DFT results

At the transition-state theory on HSE06-D3(BJ)//r2SCAN+rVV10 level, the reaction [C2H2N3]* + Ru(tmm)(CO)3 → [C2H2N3]Ru(tmm)(CO)2* + CO (Ru(tmm)(CO)3 = tricarbonyl(trimethylenemethane)ruthenium) at a full inhibitor layer of 1,2,4-triazole (bound by triazole + OH* → C2H2N3* + H2O; 3.4 per nm²) on amorphous SiO2 with 4.1 OH per nm² (1.45 nm² cell, gas at 10 Pa) (remark: not checked against measurements; an unconfirmed saddle; one patch of a glass that a learned potential made; the slab has a lower form; with estimated vibrations) shows a lg(r_net / s⁻¹) per site, competing pathways excluded, T = 150 °C of -17.7, a lg(r_net / s⁻¹) per site, competing pathways excluded, T = 250 °C of -14.7 and a lg(r_net / s⁻¹) per site, competing pathways excluded, T = 350 °C of -12.6.
At the r2SCAN on r2SCAN+rVV10 geometries level, a surface Si atom (bonded to 2 Si and 4 Ti; 0.1 Å below the surface's top heavy atom; one of 16 alike) of bare C54-TiSi2(001) (remark: the thin slab distorts; the surface is metastable, as it has a lower form) shows an initial-state Bader charge of Si (no core hole) of -0.65 e, a QTAIM charge of Si in the presence of the core hole, including the hole's charge of -1.19 e and a range (max − min) of Si 2p3/2 shifts over like atoms in the initial-state approximation of 0.13 eV.
At the rev-vdW-DF2 level, Hf(HI)N on Hf/N-terminated HfN(100) (remark: the program warned about an electronic state; some starts fell apart, so it may be short-lived) shows a shortest adsorbate-to-substrate Hf–N bond distance of 2.13 Å, a shortest bond between an Hf atom of the adsorbate and an Hf atom of the surface of 2.99 Å, a shortest adsorbate-to-substrate N–Hf bond distance of 1.99 Å, a r(Hf–I) within the adsorbate of 2.92 Å, a r(I–H) within the adsorbate of 1.82 Å and a r(Hf–N) within the adsorbate of 1.88 Å.
According to DFT-HSE06, the (H_i–O_i) defect complex in InGaZnO4 in P2/m (Ga and Zn ordered in rows, charge 0, spin 1/2, about C1 symmetry, nucleus: In with 6 O at 2.16 to 2.24 Å, 5.07 Å from the atom with the most spin) (remark: this charge is never the stable one) has an indium-115 quadrupole coupling constant eQV_zz/h of 199 MHz, an EFG asymmetry (Vxx − Vyy)/Vzz of 0.48 and a Voronoi atomic spin population ρ of 0.000 electrons.
According to DFT-PBEsol, calcium- and hafnium-codoped wurtzite GaN, with 8.33% and 8.33% of cation sites occupied, respectively (stress-free, one quasi-random Ga40Ca4Hf4N48 cell) (remark: not checked against measurements) has an open-circuit LA velocity along c, vL^D of 6.87 km s⁻¹.
According to DFT-r2SCAN, the I₂ fault on (0001) in hcp Ru0.833Rh0.167 solid solution with random site occupancy (without segregation) (remark: rough) has a fault-normal expansion of 0.07 Å.
At the rev-vdW-DF2 level, subsurface B_i in RuAl(100) (Al termination) (1.4 B atoms/nm², most stable site 2.15 to 4.3 Å deep) shows a vibrational wavenumber of B in the frozen host (lowest of its three modes) of 571 cm⁻¹, a B vibrational frequency (second highest of three modes, frozen lattice) of 572 cm⁻¹ and a frozen-host frequency of the hardest of the three vibrational modes of the boron atom of 901 cm⁻¹.
According to rev-vdW-DF2//r2SCAN+rVV10, the reaction Hf* + 4 Cl* + 2 CH3OH(g) → Hf vacancy + HfCl2(OCH3)2(g) + 2 HCl(g) at a top Hf atom (originally bonded to 4 O and 3 Cl) on chlorinated (-111)-oriented slab of monoclinic HfO2 with 9.2 × 10¹⁴ chlorine atoms per cm² (1.31 nm² cell) (remark: r2SCAN+rVV10 missed its lab check on which materials etch; includes the strain of a crowded layer; may include a rearrangement of the surface) has an overall reaction energy per atom removed of 0.96 eV.